DFT results

We ran r²SCAN on MoOsIrB in P-3m1 and found that its formation energy is 0.07 eV per atom.